DFT results

| Compound | Space group | System | Theory | net magnetic moment μ [Bohr magnetons per atom] |
|---|---|---|---|---|
| Ta-V-Pd compound TaVPd2 | P4mm | - | LAK | 0.20 |
| ThCr2Si2-type ErFe2Ge2 | I4/mmm | - | DFT-PBEsol | 0.83 |
| Ta-Fe compound Ta5Fe | P4/mmm | (101)-oriented surface, 9.1 Å film | DFT-PBEsol | 0.01 |
| iron nickel telluride Fe2NiTe2 | Ibam | - | r2SCAN+D3(BJ) | 1.42 |
| gadolinium platinum silicide GdPtSi | - | thin (110)-oriented layer, about 7 Å thick, with Au for the outermost Pt | DFT-PBEsol | 2.38 |
| iron cobalt silicide FeCoSi | P-62m | (10-10)-oriented surface, 15.2 Å film | HISS | 1.30 |
| Pt-Al compound Pt8Al | - | thin (100)-oriented layer, about 8 Å thick ({110} on the underlying cubic axes), with Ni for the outermost Pt | v2-sregTM | 0.37 |
| cesium strontium manganese bromide Cs2SrMnBr6 | P-3m1 | (10-10)-oriented surface, 13.3 Å film | DFT-PBEsol | 0.50 |
| VZrS2Se2 | P2/m | ultrathin sheet, 1 layer | r2SCAN+D3(BJ) | 0.18 |
| niobium iron boride NbFe4B2 | - | thin (100)-oriented layer, about 8 Å thick (on the ordered crystal's own axes), with Co for the outermost Fe | DFT-HSE06 | 1.22 |
| SrCaIrGaO6 | Cm | - | DFT (LDA) | 0.12 |
| L21 Co2TiGe (110) | - | 8.2 Å film | DFT-r2SCAN | 0.35 |